ordered W0.5Mo0.5Te0.5Se1.5 in P1, No. 1
functional: GW (G₀W₀@PBE)
calculated electronic band gap: 1.2 eV

yttrium orthotantalate in P-4m2, No. 115
functional: PBE
calculated electronic band gap: 2.5 eV
lab value: YTaO4 (phase not stated): optical gap = 5.0 eV (luminescence excitation spectrum)

ScInN2 in P3m1, +2.4% biaxial strain in the (0001) plane
functional: PBE
remark: without LO-TO splitting
highest phonon wavenumber at q = 0 (without LO–TO splitting): 528 1/cm

ordered Sn0.5Ge0.5S0.5Se0.5 in Pmc21, No. 26, (001) plane strained biaxially by +2%
functional: HSE06@PBE
calculated electronic band gap: 1.2 eV

CsNaSeO4 in P-3m1
functional: AM05
volume: 19 Å3/atom

ordered Al0.25In0.75Sb0.5As0.5 in Cmm2, No. 35, at 3 GPa
functional: PBEsol
unit-cell parameter a: 8.593 Å
cell parameter along the b axis: 8.646 Å
unit-cell parameter c: 6.099 Å
ρ: 5.606 g/cc
average nearest-neighbour interatomic distance: 2.559 Å
⟨d_NN⟩ (As site, 4-fold coordination): 2.580 Å

Fe5Co3 in C2/m, +2.4% biaxial strain in the (001) plane
functional: MEAM (force field)
energy relative to the unstrained structure: 12.96 meV atom⁻¹
average in-plane stress (tensile positive): 7.223 GPa

SnGeGaSb3S8 in Pm, No. 6
functional: PBE+D3(BJ)
ρ: 4.417 g/cc
average nearest-neighbour interatomic distance: 2.457 Å
unit-cell parameter a: 6.229 Å
cell parameter along the b axis: 3.515 Å
unit-cell parameter c: 15.22 Å
lattice angle β of the conventional cell: 95.24 deg

Ti3Co3Ge2Si in P-62m, No. 189, (0001) plane strained biaxially by -4.5%
functional: LAK
magnetic moment: 0.0 μ_B/atom

SnZnO2 in Cm, No. 8
functional: LDA
enthalpy of formation: -1.4 eV per atom

Sn2P in I41/amd, No. 141
functional: MACE-MPA-0 (machine-learned potential)
remark: without LO-TO splitting
highest phonon wavenumber at q = 0 (without LO–TO splitting): 231 1/cm

NbRu3O8 in R-3, No. 148, [1-100] axis strained uniaxially by -3.6%
functional: PBE
unit-cell parameter c: 8.661 Å
ρ: 7.343 g/cc
average nearest-neighbour interatomic distance: 1.999 Å
shortest Nb–neighbor distance in the first coordination shell: 2.006 Å
distance from Nb to its farthest first-shell neighbor: 2.047 Å
average Poisson strain: 1.184 %

In6AlP5As2 in I4mm, No. 107
functional: PET-OMAD-S (machine-learned potential)
enthalpy of formation: -0.1 eV per atom

PbGeCO in P3m1, No. 156
functional: PBEsol
⟨v_F⟩: 2.964 10⁵ m/s

Ba8Sb4OH2 in I4/mmm, No. 139, (001) plane strained biaxially by -1.2%
functional: PBEsol
directionally averaged hole effective mass (harmonic mean): 0.224 m₀
energy relative to the unstrained structure: 2.628 meV atom⁻¹
average in-plane stress (tensile positive): -1.050 GPa

Cu2Ag5In3 in Pm
functional: PBE
density of states within about 0.2 eV of the Fermi energy: 0.335 states/eV per atom

Cr3Mn7Al16 in R3m, No. 160
functional: PBE
maximum spin magnetic moment on a single atom: 1.630 μ_B

51R-carborundum
functional: r2SCAN
unit-cell parameter a: 3.078 Å
unit-cell parameter c: 128.4 Å
ρ: 3.225 g/cc
average nearest-neighbour interatomic distance: 1.884 Å
shortest C–neighbor distance in the first coordination shell: 1.883 Å
distance from C to its farthest first-shell neighbor: 1.893 Å
lab value: a = 3.08, c = 129 Å (51R), density = 3.218 g/cm³ (51R, 300 K)

ordered In0.5Ga0.5As0.5Sb0.5 in R3m, No. 160, (0001) plane strained biaxially by -3%
functional: PBE
volume: 29 Å3/atom

CoNiGe2 in Pmc21, No. 26, [010] axis strained uniaxially by -1%
functional: LDA
volume: 13 Å3/atom

Al2PAs in P-4m2
functional: GFN1-xTB (tight binding)
lowest zone-center optical phonon frequency (negative if imaginary): 58.15 1/cm

SrHfSi3O9 in P-6c2, No. 188
functional: MACE-MPA-0 (machine-learned potential)
lowest zone-center optical phonon frequency (negative if imaginary): 77.50 1/cm

FePdB2 in Pmc21, No. 26, constrained to the FeCoB2 lattice
functional: PBE
remark: doubtful
density of states within about 0.2 eV of the Fermi energy: 0.244 states/eV per atom

YSc2InN4 in I-4m2, No. 119
functional: PET-OMAD-S (machine-learned potential)
remark: without LO-TO splitting
highest phonon wavenumber at q = 0 (without LO–TO splitting): 514 1/cm